[r2SCAN+rVV10] La8AsSe4S3 (R-3m): formation energy = -2.31 eV per atom
[r2SCAN+rVV10] C₁₀H₉N₃OS (P1̄): formation energy = -0.08 eV per atom
[r2SCAN+U] monoclinic bismuth iron molybdate: formation energy = -1.74 eV per atom
[DFT (r2SCAN)] Ca2EuV2O8 (R-3m): formation energy = -3.08 eV per atom
[DFT (r2SCAN)] Fe₃PtRh₁₂ (P4/mmm): formation energy = -0.08 eV per atom
[DFT (r2SCAN)] CoSi₆₄ (R3̄m): formation energy = 0.03 eV per atom
[DFT (r2SCAN)] CaCs₂O₆Te₂ (R3̄m): formation energy = -1.84 eV per atom
[DFT (r2SCAN)] Ag₃Au₄In₂ (C2/m): formation energy = -0.13 eV per atom
[DFT (r2SCAN)] Co₅Fe (Cmmm): formation energy = -0.01 eV per atom
[r2SCAN+rVV10] Rb2LiBaBr5 (Cmc21): formation energy = -2.08 eV per atom
[DFT (r2SCAN)] Al₂In₅Zr₄ (P2/m): formation energy = -0.42 eV per atom
[DFT (r2SCAN)] KLuCr2O8 (P-3m1): formation energy = -2.39 eV per atom
[r2SCAN+U] Ba2LaUO6 (I4/m): formation energy = -3.52 eV per atom
[DFT (r2SCAN)] Fe₃Ti₄V (P4/mmm): formation energy = -0.16 eV per atom
[DFT (r2SCAN)] AlMoNbTi (P4mm): formation energy = -0.31 eV per atom
[DFT (r2SCAN)] HfTa14Nb (Cmmm): formation energy = 0.03 eV per atom
[DFT (r2SCAN)] BaHI₃O₉ (P2₁/c): formation energy = -0.90 eV per atom
[DFT (r2SCAN)] RhW₂ (I4/mmm): formation energy = -0.02 eV per atom
[DFT (r2SCAN)] CrMo₆W₅ (Immm): formation energy = 0.05 eV per atom
[DFT (r2SCAN)] Ba2Mg3AuSn4 (P-4m2): formation energy = -0.54 eV per atom
[DFT (r2SCAN)] In₈Sr₃ (Immm): formation energy = -0.49 eV per atom
[r2SCAN+U] Ba₂K₃O₆W (P1̄): formation energy = -2.27 eV per atom
[DFT (r2SCAN)] PbSc3(BO3)4 (R32): formation energy = -2.90 eV per atom
[DFT (r2SCAN)] CCa₂Fe₂Si₂ (C2/m): formation energy = -0.32 eV per atom
[DFT (r2SCAN)] LaRh₃Si₇ (R3̄c): formation energy = -0.66 eV per atom
[r2SCAN+U] AuF₆Ni (C2/c): formation energy = -1.51 eV per atom
[r2SCAN+rVV10] Bi₂Li₄Ra (R3̄m): formation energy = -0.77 eV per atom
[DFT (r2SCAN)] Co₅PdSe₈ (F4̄3m): formation energy = -0.33 eV per atom
[DFT (r2SCAN)] BeF₅Y (C2/c): formation energy = -3.99 eV per atom
[DFT (r2SCAN)] CaLaPt (Amm2): formation energy = -0.81 eV per atom
[DFT (r2SCAN)] InIr₂Sn₃Sr₂ (Cm): formation energy = -0.59 eV per atom
[r2SCAN+rVV10] AsP₃ (Cm): formation energy = 0.03 eV per atom